{"compound": "amorphous SiO2 with 4.1 Si-CH3 per nm²", "system": "MoOCl4 adsorbed, 1.45 nm² cell", "method": "rev-vdW-DF2//r2SCAN+rVV10", "remark": "not checked against measurements; one patch of a glass that a learned potential made; the slab may have a lower form", "energy of molecular adsorption, with negative values meaning bound [eV]": -0.51}
{"compound": "pristine W(110)", "system": "(cyclopentadienyl)tris(dimethylamido)hafnium adsorbed on a full inhibitor layer of hexafluoroacetylacetone (enol) (bound by Hhfac → C5HO2F6* + ½ H2; 2.0 per nm²), 1.48 nm² supercell", "method": "optB88-vdW//r2SCAN+rVV10", "remark": "not checked against measurements", "energy of molecular adsorption, with negative values meaning bound [eV]": -1.17}
{"compound": "bare Ru(0001)", "system": "(1-ethyl-1,4-cyclohexadiene)(ethylbenzene)ruthenium adsorbed on a full inhibitor layer of (dimethylamino)trimethylsilane (bound by SiMe3(NMe2) → SiC5H14N* + ½ H2; 1.9 per nm²), 1.57 nm² cell", "method": "optB88-vdW//r2SCAN+rVV10", "remark": "not checked against measurements", "energy of molecular adsorption, with negative values meaning bound [eV]": -0.69}
{"compound": "amorphous Si3N4 with surface densities of 4.3 NH2 and 4.3 NH per nm²", "system": "WF6 adsorbed on a full inhibitor layer of acetylacetone (enol) (bound by Hacac + NH2* → C5H7O2* + NH3; 3.4 per nm²), less one molecule per cell,, 1.16 nm² supercell", "method": "rev-vdW-DF2//r2SCAN+rVV10", "remark": "not checked against measurements; one patch of a glass that a learned potential made; the slab has a lower form", "energy of molecular adsorption, with negative values meaning bound [eV]": -0.38}
{"compound": "amorphous Al2O3 with 7.2 OH/nm²", "system": "H2 adsorbed on a full inhibitor layer of (diethylamino)trimethylsilane (bound by SiMe3(NEt2) + H* → SiC3H9* + C4H11N; 2.7 per nm²), 1.11 nm² supercell", "method": "rev-vdW-DF2//r2SCAN+rVV10", "remark": "r2SCAN+rVV10 missed its lab check on layers' densities and losses; one patch of a glass that a learned potential made; the slab has a lower form", "energy of molecular adsorption, with negative values meaning bound [eV]": -0.05}
{"compound": "clean (100) surface of TiN", "system": "WCl5 adsorbed on a full inhibitor layer of acetic acid (bound by AcOH → C2H3O2* + ½ H2; 5.6 per nm²), 1.78 nm² supercell", "method": "r2SCAN+rVV10", "remark": "not checked against measurements; the adsorbed precursor is ionized, so this holds only at about one per cell", "energy of molecular adsorption, with negative values meaning bound [eV]": -1.44}